Task: estimate the r²SCAN result for In3Al2NSb4 (R3m, no. 160).
Answer: formation energy per atom -0.09 eV atom⁻¹